Simulation summary

[the study of a defect (r2SCAN+rVV10, against HSE06's band edges)] BPH [Cm, #8], Si replacing P: ΔHf of the defect at EF = E_VBM + Eg/2 in its most favorable growth limit = 0.75 eV
[DFT (r2SCAN)] Hf3Co34Ga33 [P4/m]: shear modulus = 84 GPa, tensile modulus = 217 GPa
[DFT (r2SCAN)] MgRh2Pb2 [P-3m1, #164]: formation energy = -0.24 eV atom⁻¹
[r2SCAN+rVV10] Y6WO12 [R-3, #148], (0001) slab: specific surface energy = 1.06 J/m^2
[DFT (r2SCAN)] L11 PtCu [R-3m, #166], (01-12) slab, slab: large: E_ads of H2O (r2SCAN) = -0.36 eV
[r2SCAN+rVV10] CsHf2Te3Se [P21/m], (001) surface: specific surface energy = 0.28 J/m^2
[r2SCAN+rVV10] Mg3Sb2 [P-3m1, #164], (01-11) slab: ionization potential (IP) = 3.97 eV [measured: Mg3Sb2 (P-3m1): ionisation energy 3.8 eV (photoemission threshold)]
[derived from HSE06, and from the study of self-trapping (r2SCAN, with the carrier's self-interaction removed), with any spin-orbit correction] Na8Al6HSi6O26F [P1, #1]: calculated energy gap, corrected for any spin-orbit coupling, minus the depth of the self-trapped hole (STH) state measured from the VBM = 1.48 eV